Computed values

Q: What does PBEsol give for Sn replacing Al (6-fold site) in ScAl3O6 (P-3m1, no. 164) (doped with 8.33% tin)?
A: The cell length a is 3.159 Å, the c-axis length is 11.58 Å, the average distance from the dopant site to its 6 nearest neighbors is 2.238 Å and the relative change in mean atomic volume is 2.852 %.

Task: estimate the r2SCAN result for N replacing C in Zr2CS MAX phase (doped with 12.5% nitrogen).
Answer: cell length a 3.425 Å, c-axis length 12.16 Å, average distance from the dopant site to its 6 nearest neighbors 2.322 Å and relative change in mean atomic volume -0.490 %

Q: What does PBE give for Ti2MnOs (Fm-3m, no. 225)?
A: The cell length a is 6.094 Å, the density is 10.01 g/cm³, the mean nearest-neighbor separation is 2.639 Å and the mean separation ⟨d⟩ between osmium and its 8 closest neighbors is 2.639 Å.

Q: What does PBEsol give for FeNi (R-3m)?
A: The cell length a is 2.471 Å and the c-axis length is 12.21 Å.

Q: What does r²SCAN+rVV10 give for TiMo3S8 (P-6m2, no. 187)?
A: The cell length a is 3.210 Å and the c-axis length is 24.64 Å.

Task: estimate the PBEsol result for As replacing Ge in Mn2IrGe (F-43m, no. 216) (1 of 8 replaced).
Answer: cell length a 5.858 Å, average distance from the dopant site to its 8 nearest neighbors 2.513 Å and relative change in mean atomic volume 0.200 %

Task: estimate the r2SCAN result for Ga substituting for Pb in SnPbS2 (P4/mmm) (1 in 8).
Answer: cell length a 4.145 Å, c-axis length 5.853 Å, average distance from the dopant site to its 6 nearest neighbors 2.876 Å and relative change in mean atomic volume -2.102 %

Q: What does PBEsol give for Er replacing Ti in TiO2 (Imma, no. 74) (doped at 1 in 10, biaxially strained by +3% in the (100) plane)?
A: The cell length a is 3.749 Å, the b-axis length is 3.886 Å, the c-axis length is 9.839 Å, the average distance from the dopant site to its 6 nearest neighbors is 2.125 Å and the relative change in mean atomic volume is 2.026 %.

Task: estimate the PBE result for Ge3Si (P1, no. 1).
Answer: cell length a 8.046 Å, b-axis length 8.047 Å and c-axis length 10.62 Å

Task: estimate the PBEsol result for CrMoN2 (P6_3/mmc, no. 194).
Answer: cell length a 2.784 Å and c-axis length 10.63 Å

Task: estimate the PBE+D3(BJ) result for Bi replacing S in TaMoS2Se2 (P-6m2, no. 187) (1 of 8 replaced).
Answer: cell length a 3.263 Å, c-axis length 12.85 Å, average distance from the dopant site to its 3 nearest neighbors 3.022 Å and relative change in mean atomic volume 2.731 %

Task: estimate the PBEsol result for GaAlSb2 (P3m1, no. 156).
Answer: cell length a 4.329 Å, c-axis length 7.118 Å, density 4.891 g/cm³, mean nearest-neighbor separation 2.654 Å and mean separation ⟨d⟩ between antimony and its 4 closest neighbors 2.657 Å

Task: estimate the LDA result for PtNiSi2 (Pmc2_1, no. 26).
Answer: cell length a 3.420 Å, b-axis length 5.736 Å, c-axis length 5.325 Å, density 9.856 g/cm³, mean nearest-neighbor separation 2.298 Å and shortest interatomic distance 2.275 Å

Q: What does LDA give for P substituting for C (next to 4 Mo) in MoSiC2 (P3m1) (1 in 16)?
A: The cell length a is 3.071 Å, the c-axis length is 11.20 Å, the average distance from the dopant site to its 4 nearest neighbors is 2.295 Å and the relative change in mean atomic volume is 1.908 %.

Q: What does PBEsol give for Cd5SeTe4 (Cm, no. 8)?
A: The cell length a is 7.869 Å, the b-axis length is 4.543 Å and the c-axis length is 18.70 Å.

Q: What does PBE give for S replacing P in In2PSb (R3m, no. 160) (doped with 14.3% sulfur)?
A: The cell length a is 4.489 Å, the c-axis length is 21.80 Å, the average distance from the dopant site to its 4 nearest neighbors is 2.757 Å and the relative change in mean atomic volume is 1.270 %.

Experimentally, NaInSe2 (R-3m) has a = 3.972, c = 20.89 Å (CsCl2I type).
Q: What does PBEsol give for NaInSe2 (R-3m, no. 166)?
A: The cell length a is 3.967 Å and the c-axis length is 20.87 Å.

Task: estimate the PBEsol result for Zr2CN (Pmmm) (under +3% of biaxial strain in the (100) plane ({110} on the underlying cubic axes)).
Answer: cell length a 3.211 Å, b-axis length 3.358 Å and c-axis length 4.751 Å

Task: estimate the PBEsol result for Ga5AlN6 (Cm, no. 8).
Answer: cell length a 10.50 Å, b-axis length 3.168 Å and c-axis length 8.952 Å

Task: estimate the PBE result for Fe2PtNi (P2/m).
Answer: cell length a 4.466 Å, b-axis length 2.668 Å and c-axis length 4.524 Å

Task: estimate the PBE result for Zr replacing Nb in TaNbCN (R3m, no. 160) (1 of 7 replaced).
Answer: cell length a 3.160 Å, c-axis length 15.56 Å, average distance from the dopant site to its 6 nearest neighbors 2.278 Å and relative change in mean atomic volume 0.750 %

Task: estimate the PBEsol result for Ge replacing As (site 1 of 3) in Ga4PAs3 (Pm, no. 6) (doped with 8.33% germanium).
Answer: cell length a 6.540 Å, b-axis length 3.936 Å, c-axis length 6.837 Å, average distance from the dopant site to its 4 nearest neighbors 2.410 Å and relative change in mean atomic volume 0.010 %

Q: What does r2SCAN give for Si substituting for Al (site 3 of 3) in Al3GaO6 (Cm) (1 in 12)?
A: The cell length a is 12.07 Å, the b-axis length is 2.955 Å, the c-axis length is 5.664 Å, the average distance from the dopant site to its 4 nearest neighbors is 1.652 Å and the relative change in mean atomic volume is 1.373 %.

Q: What does PBE give for Si3CGe2 (P3m1, no. 156)?
A: The cell length a is 3.672 Å and the c-axis length is 18.51 Å.